Simulation summary

Formula  Case  Method  Remark  Result
O_i in the interfacial region of SiO2 on Si(110)  d = 1.2 Å into Si from interface 2, 2-fold Si coordination for q = 0, 2-fold for q = -2  TASK  one site in one model; one charge is only metastable; its rebonding leaves an atom further out short of a bond; the same calculation in HSE06 missed its lab check  0/-2 CTL with respect to the VBM of Si 2.37 eV
silicon vacancy close to the Si(001)/Si4O5N2 interface  Si side of interface 1, 1.0 Å in, 1×O + 3×Si bonding  r2SCAN meta-GGA  one site in one model; one charge is only metastable; its rebonding leaves an atom further out short of a bond; the same calculation in HSE06 missed its lab check  +2/+1 CTL with respect to the VBM of Si -0.28 eV
interstitial O near the interface of HfSiO4 on Si(001)  0.8 Å into the amorphous HfSiO4 from interface 2, the lower (001) face of Si against HfSiO4, bonded to 2 Hf at charge 0, bonded to 1 Hf + 1 Si at charge -2  HISS  one site in one model; includes a wider rearrangement of the stack; the defect moves or rebonds away from this site; its depth differs with its charge; the same calculation in HSE06 missed its lab check  0/-2 CTL with respect to the VBM of Si 0.83 eV
Si vacancy with added H near the interface of Si3N4 on Si(001)  3.8 Å from interface 1 on the Si side  HISS  one site in one model; a broken-symmetry spin state; the same calculation in HSE06 missed its lab check  0/-1 CTL with respect to the VBM of Si 1.05 eV